DFT-PBEsol gives the (010) surface of eta-AuSn4 (Ccce) (17.6 Å film) a γ_surf of 0.47 J m-2.